polar Pca2_1 HfO2(001) slab between the Ti faces of two TiN(111) electrodes shorted together, 8 cation planes thick, rock-salt TiN strained to fit the film, abrupt single-domain model, polarization counted from cubic fluorite, with 1 O added for each outermost cation at its top interface, polarized toward the top interface by RPBE on r2SCAN+rVV10 geometries (remark: not checked against measurements; includes any change in the interface's reconstruction) → ΔE vs. stoichiometric interface (ref. O2, 0 K, no correction) -4.55 eV per O added
the aqueous cleavage of the Si-N bond of Si(NHSiH3)2(NH2)-NH2 (a cluster model of silicon nitride) by H3PO4 with H3O⁺, 3 further explicit waters, etchant at 1 mol/L, its parts already together, associative path by ωB97M-V/C-PCM//B3LYP-D4 (remark: this method missed its lab check) → Gibbs energy change ΔG for forming the prereaction complex from the separated reactants at 25 °C -12.7 kJ mol⁻¹, Gibbs energy of activation Δ‡G for TS1 measured from the isolated reactants (formation of the Si-O bond, 25 °C) -12.4 kJ mol⁻¹, ΔG(INT) vs. separated reactants (adduct, 25 °C) -79.4 kJ mol⁻¹, Gibbs energy at 25 °C of the second transition state, where the silicon–nitrogen bond breaks, referenced to infinitely separated reactants -58.8 kJ mol⁻¹, Gibbs free energy of the product complex relative to the separated reactants at 25 °C -111.3 kJ mol⁻¹
lone S atom on unsupported graphene having a 21.8° tilt boundary of pentagon-heptagon defects by HSE06-D3(BJ) on r2SCAN+rVV10 geometries (remark: r2SCAN+rVV10 missed the one such barrier measured; bonds of the sheet break open; a lower site may be missing; the atom probably desorbs more easily than it passes; partly strain, at r2SCAN+rVV10's lattice constant) → energy barrier from its landing spot through the sheet to the opposite side 5.48 eV
ZnS with 33.3% cation-site Cd doping in the layered-hexagonal (h-BN-type) phase, layers held planar, cell and ions relaxed to zero stress, single Zn32Cd16S48 SQS cell by HSE06 on r2SCAN+rVV10 geometries (remark: not checked against measurements) → VBM relative to wurtzite, aligned at the anions -0.04 eV, shift of the conduction band minimum from its wurtzite-phase value, referenced to the anions -0.43 eV
gaseous TeH(NCO), name: hydrido(isocyanato)tellurium by binary-encounter-Bethe (BEB) theory on G0W0 levels//ωB97X-D3(BJ) (remark: not checked against measurements) → electron kinetic energy at the ionisation cross-section peak (E_peak) 72 eV
B_Si at the coincidence interface of tetragonal MoSi2(110) with TiN(001), one solute atom per 1.06 nm², with TiN strained 2.7% and -3.8% to fit a 6:12 surface-cell match at 1.7° rotation by DFT-r2SCAN (remark: this method missed its lab check; an idealized interface, with no sites tried inside the TiN) → Rice-Wang ΔW_sep per solute, solute retained on the cleaved MoSi2 surface (< 0 embrittling) 0.53 eV, ΔW_sep/A, solute on the MoSi2 fracture surface 0.08 J/m²
GaN, Mn replacing Ga complexed with S replacing N, charge state 0, Cs symmetry by DFT-r2SCAN → mean S–Ga distance (defect S to 3 Ga neighbours) 2.233 angstrom, total spin magnetic moment 5 μB
4H-CSi (#186), Au replacing Si, 4H polytype, charge -1, spin 1, on the hexagonal site of Si, about Cs symmetry, nucleus: Au with 4 C at 2.13 to 2.14 Å, part of the defect and with the most spin by r2SCAN on HSE06 geometries (remark: the ground state is unsure) → Voronoi spin population of the atom 0.441 electrons
Cu (#225), ordered Zr-for-Cu substitution (1 per 16 Cu sites), Cu15Zr (neutral, Fmmm), loaded in tension along [110] with the transverse and shear stresses relaxed by DFT-r2SCAN → tensile Cauchy stress σ at a strain of 7.5% 3.36 GPa, tensile Cauchy stress σ at a strain of 10% 1.59 GPa
(NH2 + H)/Si(100)-(2×1) (one pair per dimer, all NH2 on one side of the row), surface N atom (bonded to 2 H and Si, and to Ga of the adsorbate; donating an H bond to N; 0.1 Å below the adsorbate-free surface's top heavy atom) beside intact adsorbed GaMe3, adsorbed at an areal density of 0.85/nm² by PBEsol ΔSCF on r2SCAN+rVV10 geometries (remark: its lab check passed, but had no case like this) → BE(N 1s) relative to E_vac of the surface prior to adsorption (single-line experimental calibration) 402.90 eV
N2H4(a) → NH2NH(a) + H(a) on Ru(0001) precovered with 1.3 1,5-COD/nm², 1.59 nm² cell, cod: 1,5-cyclooctadiene by RPBE//rev-vdW-DF2 → activation energy (Ea) relative to the adsorbed reactant state 0.88 eV, reverse barrier referenced to the products adsorbed separately 1.48 eV
amorphous indium zinc oxide with an atomic In:Zn ratio of 1:1, O atom (bonded to 2 In and 2 Zn; 2.77 Å from the defect) at an O vacancy with one H 2.2 Å away (charge -1; as H on metal; the missing O was bonded to 2 In and 1 Zn; the metals nearest to the vacant site are In at 1.6 Å, In at 1.8 Å, Zn at 2.3 Å, In at 3.2 Å and In at 3.3 Å) by DFT-r2SCAN (remark: such values missed their lab check; a learned potential made the glass; the structure isn't a minimum in HSE06; it may ionize in a larger cell; metals trap two of the electrons, and in HSE06 such forms are almost never as stable as charge +1) → ¹⁷O quadrupole coupling C_Q (eQV_zz/h) 2.76 MHz, EFG asymmetry parameter η 0.53
AlN, B replacing Al complexed with an Al vacancy, charge -1, spin 1, about C1 symmetry, nucleus: Al with 4 N at 1.88 to 1.94 Å, 1.94 Å from the atom with the most spin by r2SCAN on HSE06 geometries → e²qQ/h of ²⁷Al 4.75 MHz, Voronoi spin population of the atom -0.003 electrons
Ge, substitutional Ni dopant, most stable configuration of each charge state by DFT-HSE06 (remark: the spin is unsure) → (−/2−) thermodynamic transition level above the valence band edge 0.35 eV, pressure coefficient of the energy separation from the VBM up to the (-1/-2) level 25 meV/GPa, pressure dependence of the (-1/-2) level depth below EC, d(EC − ET)/dP 25 meV/GPa [experimental value: Ge (Fd-3m): defect level above the valence band 0.44 eV (for Ni, double acceptor, second ionization level)]
NO adsorbed on the (131) surface of C54-phase TiSi2 with mixed Si/Ti termination (lattice parameters a < b < c) by rev-vdW-DF2 (remark: this method missed its lab check) → adsorption energy E_ads (negative = bound) -3.75 eV, E_form (ref. NH3(g), H2O(g), H2(g)) 0.47 eV
pristine (110) face of RuAl, ordered monolayer of the carboxylic acid C12H25NO2 (R-COOH → RCOO* + ½ H2, R = 11-aminoundecyl), molecules packed at 3.19 per nm², 2 to a cell by optB88-vdW on rev-vdW-DF2 geometries (remark: this kind of calculation missed its lab check; r2SCAN+rVV10's magnetism here may be an artefact; such changes were mostly too negative; noisy by about 0.05 eV) → ΔΦ -1.81 eV
HfO2 on Ge(001), O atom (bonded to 3 Hf at 2.06 to 2.19 Å; 3.7 Å from the defect's centre; 1.9 Å into the amorphous HfO2 from the interface) at a Ge dangling bond (backed by three Ge) (charge 0; spin moment 1 μB; 0.4 Å into the Ge from the interface) in a stack by PBEsol ΔSCF on HSE06 geometries (remark: atoms' shifts narrowly missed their lab check; one small model of the interface; the mean of any spin-split line; includes a wider rearrangement of the stack) → O 1s core-level shift (CLS) referenced to the same atom in the defect-free cell 0.26 eV
amorphous InGaZnO_x (In/Ga/Zn molar ratio 2/1/2), O atom (bonded to 4 Zn; 3.72 Å from the defect) at an O vacancy (charge +2; the missing O was bonded to 1 In and 3 Zn; nearest metals Zn at 1.9 Å, Zn at 2.4 Å, Zn at 2.4 Å, In at 2.6 Å and Zn at 3.1 Å) by DFT-r2SCAN (remark: such values missed their lab check; a learned potential made the glass) → ¹⁷O quadrupole coupling C_Q (eQV_zz/h) -1.84 MHz, EFG asymmetry parameter η 0.49
amorphous indium gallium oxide with an atomic In:Ga ratio of 1:1, Ga atom (bonded to 4 O; 3.02 Å from the defect) at an O vacancy (charge +2; the missing O was bonded to 1 In and 2 Ga; nearest metals Ga at 2.1 Å, In at 2.3 Å, Ga at 2.4 Å, Ga at 3.0 Å and In at 3.5 Å) by HSE06 on r2SCAN geometries (remark: such values missed their lab check; a learned potential made the glass) → ⁷¹Ga NMR quadrupolar coupling parameter C_Q 10.2 MHz
Si–O bond cleavage by aqueous OH⁻ in the low-k organosilicate cluster model Si(CH3)(OH)2-OSiH3, with 4 extra explicit water molecules and 1 M etchant, via an associative route by ωB97M-V/SMD//B3LYP-D4 (remark: this method missed its lab check) → Gibbs energy change ΔG for forming the prereaction complex from the separated reactants at 25 °C -14.7 kJ mol⁻¹, Gibbs energy of activation Δ‡G for TS1 measured from the isolated reactants (formation of the Si-O bond, 25 °C) 48.2 kJ mol⁻¹, ΔG(INT) vs. separated reactants (adduct, 25 °C) 25.3 kJ mol⁻¹, Gibbs energy at 25 °C of the second transition state, where the silicon–oxygen bond breaks, referenced to infinitely separated reactants 36.9 kJ mol⁻¹, Gibbs free energy of the product complex relative to the separated reactants at 25 °C -11.9 kJ mol⁻¹
a Si dangling bond (backed by three Si) with B in place of the Si near the interface of Al2O3 on Si(001), 0.9 Å into the Si from interface 1, the upper (001) face of Si against Al2O3 by DFT-HSE06 (remark: one site in one model; not checked against measurements) → passivation reaction energy (negative if exothermic) exchanging atoms with α-rhombohedral B and Si (Fermi level at mid-gap of Si) 0.32 eV
SnS-type SnSiSSe monolayer in which Si and S sit on the upper side and Sn and Se on the lower side, geometry optimization started from a polar phase by r2SCAN+rVV10 (remark: not checked against measurements; another form is lower than the polar one) → Sn–S distance, CN(Sn) = 5 2.60 angstrom, distance from 5-fold coordinated tin to the nearest selenium atom 2.69 angstrom, d_max(Sn–Se) for 5-coordinated Sn 3.51 angstrom, Si–S distance, CN(Si) = 3 2.36 angstrom, Si–Se distance, CN(Si) = 3 2.45 angstrom
CN4Si2 (#41), Se replacing N, site 8b, first coordination shell 1 × C, average site–C distance 1.21 Å by DFT-r2SCAN → d_min(Se–C), q = +1 1.75 angstrom, Δr(Se) from the lattice site, q = +1 0.92 angstrom, d_min(Se–C), q = 0 1.90 angstrom, Δr(Se) from the lattice site, q = 0 0.82 angstrom, d_min(Se–Si), q = -1 2.15 angstrom, Δr(Se) from the lattice site, q = -1 0.90 angstrom
initially bare MgO(100), then modified (O replaced by 2 F: 2.8 per nm²), recoil ejection of MgF4 from the surface, kick along the outward normal to the group MgF4 as a whole with ligands that it shared with its neighbours, which has 4 F-Mg bonds to the surface and whose Mg is outermost, 1.41 nm² cell at 0 K by r2SCAN molecular dynamics (remark: not checked against measurements; the fragment may still share charge with the slab where its flight was stopped) → outward E_kin of MgF4 after escape (estimate for 17.76 eV recoil) 0.81 eV
(101)-oriented α-cristobalite SiO2 with a single-silanol surface concentration of 4.9 × 10¹⁴ cm⁻², C atom (in C9H27N3Sn; bonded to 3 H and N; one of 6 alike) of reacted Sn(iPr)(NMe2)3 (turned into C9H27N3Sn (with H2 from the slab, on O)), adsorbed at an areal density of 0.61/nm² by r2SCAN ΔSCF on r2SCAN+rVV10 geometries (remark: not checked against measurements; other products may be lower) → core-level C 1s binding-energy shift (relative to C bonded to 3 H and N in gaseous Sn(iPr)(NMe2)3) 0.96 eV
CoSi2 (#225), random distribution of Rh on the Co sublattice, c = 2.9/100 per lattice site, or 9% relative to Co sites only, static ions, directional average by r2SCAN + Kubo-Greenwood on PBEsol geometries (remark: the extrapolation to zero broadening is over 20% unsure) → residual resistivity ρ0 9.2 μΩ cm, residual resistivity per unit defect concentration 3.2 μΩ cm per % of sites
β-Si3N4(10-10) (NH2: 4.5 nm⁻², NH: 4.5 nm⁻²), etch step (*N)3Si(NH2) + HCl(g) → (*N)3SiCl + NH3(g) (HCl replacing NH2), 1.32 nm² surface cell by HSE06-D3(BJ)//r2SCAN+rVV10 (remark: not checked against measurements; a proton is already shared or passed in the adsorbed state) → adsorption energy E_ads before reaction (negative = exothermic) -1.57 eV
reaction Ti(CH3)Cl3* → Ti(CH3)Cl2* + Cl* on Al-terminated γ-TiAl(110) precovered with 17.5 Al per nm², surface cell area 1.37 nm² by harmonic transition-state theory on rev-vdW-DF2 (remark: this method missed its lab check on clean surfaces' barriers; DFT didn't follow the whole path; may be too fast, as any rise to the separated fragments isn't counted) → log10 of the rate constant of the forward reaction in s⁻¹ at 200 °C 11.5, log10 of the rate constant of the forward reaction in s⁻¹ at 300 °C 11.7, log10 of the rate constant of the forward reaction in s⁻¹ at 400 °C 11.8, log10 of the reaction probability per gas-surface collision at 300 °C -0.6
pristine (110) face of RuO2, ordered monolayer of the sulfonic acid C8H18O3S (R-SO3H → RSO3* + H*, R = octyl, H* on a surface anion), molecules packed at 2.55 per nm², 1 to a cell by BEEF-vdW on rev-vdW-DF2 geometries (remark: not checked against measurements; r2SCAN+rVV10's magnetism here may be an artefact; without spin, though the layer may be magnetic) → SAM formation energy per molecule vs the unfunctionalized surface and gas-phase precursor (negative if exothermic) -3.01 eV
β-Ga2O3 (010) surface without adsorbates, C atom (in C4F5; bonded to F and 2 C, and to O of the surface) of reacted hexafluorobutadiene (split into F (on Ga) and C4F5 (on Ga and O)), adsorbed at an areal density of 0.73/nm² by HSE06 ΔSCF on r2SCAN+rVV10 geometries (remark: its lab check passed, but had no case like this; the surface is metastable, as it has a lower form; other products may be lower) → BE(C 1s) relative to E_vac of the surface prior to adsorption (single-line experimental calibration) 294.43 eV
pristine (110) surface of rutile TiO2, ordered monolayer of the carboxylic acid C3H6O2 (R-COOH → RCOO* + H*, R = ethyl, H* on a surface anion), molecules packed at 3.49 per nm², 2 to a cell by optB88-vdW on rev-vdW-DF2 geometries (remark: this kind of calculation missed its lab check; sensitive to the slab's thickness; such changes were mostly too negative; protons moved, so the layer isn't quite the equation's product) → vacuum level shift ΔE_vac on coating, excluding band bending -1.89 eV
V_O–2H complex near the interface of SiO2 on the polar GaN faces, interface 2, GaN (000-1) (N face)/amorphous SiO2, d = 1.4 Å into the SiO2 by DFT-r2SCAN (remark: one site in one model; a metastable level in HSE06; the passivant doesn't stay bonded at the defect; the defect moves or rebonds away from this site; includes a wider rearrangement of the stack; the same calculation in HSE06 missed its lab check) → trap energy ET − EV for the +3/+2 transition, with respect to the GaN valence band 0.51 eV